DFT results

At the scalar-relativistic ωB97M-V level, a neutral Y atom interacting with a neutral Ta atom in vacuum (lowest state found, E(AB) − E(A) − E(B)) (remark: not checked against measurements) shows an interatomic potential at 0.35 Å of 9612.6 eV, an interatomic potential at 0.4 Å of 6592.8 eV, an interatomic potential at 0.45 Å of 4643.2 eV, an interatomic potential at 0.5 Å of 3295.6 eV, an interatomic potential at 0.6 Å of 1721.7 eV and an interatomic potential at 0.7 Å of 975.7 eV.

At the optB88-vdW//r²SCAN+rVV10 level, the reaction BuSH → SBu* + H* (by S-H scission, with the H going to the surface's O; BuSH = butanethiol) on Mo(110) + (2×1)-O(3-fold hollow) at θ = 1/2 (simulation cell cross-section 1.12 nm²) (remark: not checked against measurements) shows a reaction energy before product desorption, relative to the separated reactants of -1.65 eV.

At the PBE0-D3(BJ)//ωB97X-D3(BJ) level, the gas-phase dissociative electron attachment e⁻ + AsF2Cl → AsF2⁻ + Cl (remark: not checked against measurements) shows a 0 K thermochemical threshold energy of 2.40 eV.

According to optB88-vdW//rev-vdW-DF2, the reaction SiH3SiH2* → SiH3* + SiH2* on Si-terminated tetragonal WSi2(112) (remark: not checked against measurements) has a reaction energy E_rxn, non-interacting separate adsorbates of -0.47 eV.

At the r²SCAN+rVV10 level, an inhibitor layer of butylamine (bound by BuNH2 + OH* → C4H10N* + H2O) on amorphous HfO2 with 6.7 OH/nm² (simulation cell cross-section 1.19 nm²) (remark: this method missed its lab check on layers' densities and losses; one patch of a glass that a learned potential made; the full layer is unfavourable at 200 °C and 100 Pa) shows a reaction energy per molecule for raising the grafting density from 3.3 to 4.2 nm⁻² of 0.42 eV and a reaction energy per molecule for raising the grafting density from 4.2 to 5 nm⁻² of 1.11 eV.

At the r²SCAN+rVV10 level, one Ne atom in borophosphosilicate glass with three B and two P to 14 Si (modelled as Si28B6P4O75) (at one cell's bottleneck, in a ring of 5 Si, 3 B, 1 P and 9 O atoms, centred 1.92 Å from the nearest atom of the undisturbed glass, closest contact Ne to B 2.30 Å) (remark: the glass is a bond-switching model; the top is approximate, as no saddle converged) shows a jump length across the barrier of 7.1 Å, a largest net atomic displacement in the glass network on barrier crossing of 0.1 Å, an activation energy for that single hop out of the shallower well (coarser computational settings) of 0.63 eV and a ΔE‡ for that one hop from the deeper to the shallower site (coarser settings) of 0.68 eV.

At the LAK on r²SCAN geometries level, an O atom (bonded to 3 In; 2.66 Å from the defect) at an O vacancy holding one H (charge -1; as H on metal; the missing O was bonded to 3 In and 1 Zn; nearest metals In at 1.7 Å, In at 2.0 Å, In at 2.3 Å, In at 3.5 Å and In at 3.9 Å) in a-In–Ga–Zn–O with cation ratio In:Ga:Zn = 10:1:1 (remark: such values missed their lab check; a learned potential made the glass; it may ionize in a larger cell; metals trap two of the electrons, and in HSE06 such forms are almost never as stable as charge +1) shows a C_Q(¹⁷O) of 4.49 MHz.

According to transition-state theory on optB88-vdW//r²SCAN+rVV10, the reaction [C8H17S]* + Ru(EtCp)2 → EtCp* + [C8H17S]Ru(EtCp) (Ru(EtCp)2 = bis(ethylcyclopentadienyl)ruthenium) at a full inhibitor layer of 1-octanethiol (bound by OctSH → C8H17S* + ½ H2; 6.1 per nm²), less one molecule per cell, on clean copper (111) surface (surface cell area 1.48 nm², p = 10 Pa) (remark: not checked against measurements; a higher saddle may lie on the way; an inhibitor lifts off the surface, over an unknown barrier; from a constrained structure, not a true saddle; includes a rearrangement of the surface; the top may be a constrained point on the way into the layer; with estimated vibrations) has an Arrhenius activation energy for reaction from the adsorbed state (250 °C) of 2.43 eV, a log10 of the rate constant from the adsorbed state in s⁻¹ at 250 °C of -9.5 and a log10 of the fraction of impinging molecules that react at 250 °C of -33.2.

At the transition-state theory on rev-vdW-DF2//r²SCAN+rVV10 level, the reaction [C4H9S]* + HfCl4 → Cl* + [C4H9S]HfCl3 at a full inhibitor layer of butanethiol (bound by BuSH → C4H9S* + H*; 5.1 per nm²) on bare C54-phase TiSi2(001) (surface cell area 1.57 nm², p = 10 Pa) (remark: not checked against measurements; a higher saddle may lie on the way; from a constrained structure, not a true saddle; other bonds change too; the slab has a lower form; with estimated vibrations) shows an Arrhenius activation energy for reaction from the adsorbed state (250 °C) of 2.66 eV, a log10 of the rate constant from the adsorbed state in s⁻¹ at 250 °C of -13.7, a log10 of the backward rate constant (s⁻¹) at 250 °C of -3.2 and a log10 of the fraction of impinging molecules that react at 250 °C of -27.8.

According to HISS, an Ag_Si center in 4H-silicon carbide (at the h site of Si, total magnetic moment 2 μ_B for q = +1 and 3 μ_B for q = 0) (remark: this method missed its lab check) has a (+1/0) charge transition level above the VBM of 0.42 eV and a (+1/0) charge transition level below the CBM of 3.26 eV.

According to RPBE + transition-state theory with a kT/h prefactor, a •N=Si2 center near the interface of Si2N2O on Si(001) (4.6 Å into the amorphous Si2N2O from interface 1, total charge 0, reaction: N-H + H′2 → N-H′ + HH′) (remark: one path at one site in one model; more than one step, with one saddle converged; not checked against measurements) has a log10 k_f (k_f in s⁻¹, ZPE-corrected) at 125 °C of -5.3, a log10 k_f (k_f in s⁻¹, ZPE-corrected) at 400 °C of 2.4, a log10(k_reverse [s⁻¹]) at 125 °C, incl. ZPE of -5.3 and a log10(k_reverse [s⁻¹]) at 400 °C, incl. ZPE of 2.4.

At the ωB97X-D3(BJ) level, gaseous MoH(CO)3⁺ (singlet, cation of: tricarbonylhydridomolybdenum) shows a zero-point energy of 0.914 eV, a lowest harmonic frequency of 102 cm⁻¹ and a highest harmonic frequency ω_max of 2234 cm⁻¹.

According to DFT-r2SCAN, an In atom (bonded to 6 O; 2.62 Å from the defect) at interstitial H (charge +1; as a hydroxyl; nearest metals In at 2.6 Å, In at 2.7 Å, In at 2.7 Å, Zn at 2.8 Å and Ga at 3.2 Å) in a-In–Ga–Zn–O with cation ratio In:Ga:Zn = 2:1:1 (remark: such values missed their lab check, which had only other elements; a learned potential made the glass) has a ¹¹⁵In quadrupole coupling C_Q (eQV_zz/h) of 143 MHz and an electric-field-gradient (EFG) asymmetry η of 0.80.

At the r²SCAN+rVV10 level, the band of the O-H stretch of OH bonded to Si (one mode per cell) at the reacting site after the step O-H* + MoO2Cl2 → O-MoO2Cl* + HCl on (2×1)-reconstructed Si(100) surface with each dimer capped by one OH and one H and all OH on the same side of the row (supercell cross-section 1.2 nm²) (remark: not checked against measurements; this method's intensities are noisy on Si and Ge, and weak ones by twofold or more; the product may have lower forms) shows an absolute IR intensity A per cell (E-field perpendicular to the surface) of 23 km/mol.

According to scalar-relativistic Hartree-Fock, a neutral Pt atom interacting with a neutral Au atom in vacuum (lowest state found, E(AB) − E(A) − E(B)) (remark: not checked against measurements) has an interatomic potential at 0.45 Å of 8073.1 eV, an interatomic potential at 0.5 Å of 5591.2 eV, an interatomic potential at 0.6 Å of 2889.8 eV, an interatomic potential at 0.7 Å of 1611.7 eV, an interatomic potential at 0.8 Å of 937.3 eV and an interatomic potential at 0.9 Å of 562.2 eV.

According to r²SCAN+rVV10, a C atom (bonded to H, 2 C and La; one of 15 alike) of gaseous tris(cyclopentadienyl)lanthanum (LaCp3) (in the isolated-molecule limit) has a r(C-H) of 1.08 Å, a shortest C-C bond distance of 1.41 Å, a maximum C–C bond length of 1.42 Å and a r(C-La) of 2.82 Å.